orthorhombic BeZnTe2 (Pmc2_1) / r²SCAN / G_H 32.56 GPa / VRH Young's modulus 81.52 GPa / Poisson's ratio (Voigt–Reuss–Hill average) 0.252 / longitudinal sound speed in the polycrystalline material 4.263 km/s / polycrystalline shear wave velocity 2.455 km/s / Debye temperature (elastic) 276.4 K
tetragonal BaSr4Zn (P4/mmm) / PET-OMAD-S (machine-learned potential) / G_H 9.41 GPa / VRH Young's modulus 22.79 GPa / elastic tensor component C11 32.78 GPa / elastic tensor component C12 0.68 GPa / elastic tensor component C13 7.62 GPa / elastic tensor component C33 21.31 GPa
tetragonal CoPt5Cu4 (P4/mmm) / MACE-MPA-0 (machine-learned potential) / G_H 72.72 GPa / VRH Young's modulus 193.1 GPa / elastic tensor component C11 320.8 GPa / elastic tensor component C12 90.42 GPa / elastic tensor component C13 159.1 GPa / elastic tensor component C33 224.9 GPa
cubic Ba2TiSnO6 (Fm-3m) / r²SCAN / G_H 108.0 GPa / VRH Young's modulus 267.1 GPa / excess enthalpy over a mechanical mixture of P4mm BaTiO3 and P4mm BaSnO3 -3.823 meV per atom / Poisson's ratio (Voigt–Reuss–Hill average) 0.237 / longitudinal sound speed in the polycrystalline material 6.860 km/s / polycrystalline shear wave velocity 4.027 km/s
Hf2FeIr2CoGa2 (P-4m2) / SevenNet-0 (machine-learned potential) / G_H 15.29 GPa / VRH Young's modulus 44.71 GPa / elastic tensor component C11 228.9 GPa / elastic tensor component C12 168.0 GPa / elastic tensor component C13 192.1 GPa / elastic tensor component C33 201.1 GPa
rhombohedral NaAg3ZrSe3S (R3m) / MACE-MPA-0 (machine-learned potential) / G_H 10.02 GPa / VRH Young's modulus 27.09 GPa / max. Γ phonon freq. (computed cell) 339.9 cm⁻¹ / excess enthalpy over a mechanical mixture of P-43m NaAg3ZrSe4 and P-43m NaAg3ZrS4 -1.607 meV per atom / Poisson's ratio (Voigt–Reuss–Hill average) 0.351 / longitudinal sound speed in the polycrystalline material 3.056 km/s
orthorhombic Ni8InAu3Zn4 (Immm) / PET-OMat-S (machine-learned potential) / G_H 48.11 GPa / VRH Young's modulus 130.3 GPa / max. Γ phonon freq. (computed cell) 244.4 cm⁻¹ / Poisson's ratio (Voigt–Reuss–Hill average) 0.354 / longitudinal sound speed in the polycrystalline material 4.367 km/s / polycrystalline shear wave velocity 2.077 km/s
monoclinic V3PtN (C2/m) / PET-OMat-S (machine-learned potential) / G_H 98.40 GPa / VRH Young's modulus 257.8 GPa / Poisson's ratio (Voigt–Reuss–Hill average) 0.310 / longitudinal sound speed in the polycrystalline material 6.000 km/s / polycrystalline shear wave velocity 3.150 km/s / Debye temperature (elastic) 456.6 K
monoclinic Ca8RhAg2 (C2/m) / PET-OMat-S (machine-learned potential) / G_H 9.59 GPa / VRH Young's modulus 25.58 GPa / Poisson's ratio (Voigt–Reuss–Hill average) 0.334 / longitudinal sound speed in the polycrystalline material 3.520 km/s / polycrystalline shear wave velocity 1.758 km/s / Debye temperature (elastic) 186.7 K
trigonal Ti2SnO6 (P-31m) / rigid-ion Morse (force field) / G_H 121.2 GPa / VRH Young's modulus 305.2 GPa / elastic tensor component C11 391.6 GPa / elastic tensor component C12 143.2 GPa / elastic tensor component C13 133.3 GPa / elastic tensor component C33 310.4 GPa
monoclinic In3BiTe (P2_1/m) / PET-MAD-S 1.6 (machine-learned potential) (remark: doubtful: it relaxed to a cell whose proportions differ from the given one's by over 8%) / G_H 9.51 GPa / VRH Young's modulus 22.21 GPa / Poisson's ratio (Voigt–Reuss–Hill average) 0.167 / longitudinal sound speed in the polycrystalline material 1.885 km/s / polycrystalline shear wave velocity 1.191 km/s / Debye temperature (elastic) 120.8 K
orthorhombic MgZr3 (Pmmn) / PET-OMAD-S (machine-learned potential) / G_H 35.78 GPa / VRH Young's modulus 93.43 GPa / Poisson's ratio (Voigt–Reuss–Hill average) 0.306 / longitudinal sound speed in the polycrystalline material 4.747 km/s / polycrystalline shear wave velocity 2.511 km/s / Debye temperature (elastic) 299.1 K
hexagonal CuZnAs (P6_3mc) / PET-OMat-S (machine-learned potential) / G_H 24.65 GPa / VRH Young's modulus 66.10 GPa / elastic tensor component C11 144.8 GPa / elastic tensor component C12 68.06 GPa / elastic tensor component C13 37.95 GPa / elastic tensor component C33 82.83 GPa
orthorhombic NbWMo2 (Immm) / PET-OMAD-S (machine-learned potential) / G_H 86.14 GPa / VRH Young's modulus 230.9 GPa / Poisson's ratio (Voigt–Reuss–Hill average) 0.340 / longitudinal sound speed in the polycrystalline material 5.393 km/s / polycrystalline shear wave velocity 2.655 km/s / Debye temperature (elastic) 352.8 K
cubic Ta3TiRh4Cu16 (P-43m) / PET-OMat-S (machine-learned potential) / G_H 70.41 GPa / VRH Young's modulus 186.6 GPa / max. Γ phonon freq. (computed cell) 382.0 cm⁻¹ / excess enthalpy over a mechanical mixture of F-43m TaRhCu4 and F-43m TiRhCu4 -1.194 meV per atom / Poisson's ratio (Voigt–Reuss–Hill average) 0.325 / longitudinal sound speed in the polycrystalline material 5.010 km/s
monoclinic MoCl4 (C2/m) / rVV10 / G_H 11.01 GPa / VRH Young's modulus 28.65 GPa / Poisson's ratio (Voigt–Reuss–Hill average) 0.301